compound	space group	system	theory	remark	result
Pd2Si	P-62m	dissolved Cd, rich limits set by the pure elements or spontaneous vacancies, ignoring other compounds	r²SCAN	this method missed its lab check	Q (V_Pd mechanism, equilibrium, Pd-rich, from the most stable site) 4.89 eV; Q (V_Pd mechanism, equilibrium, Si-rich, from the most stable site) 1.68 eV
adsorbed Rh monomer on the clean (001) surface of beta-Mo$_2$N	-	-	rev-vdW-DF2	the same calculation in r2SCAN+rVV10 missed its lab check on metal adatoms	atomic adsorption energy with respect to the isolated atom (negative means binding) -5.606 eV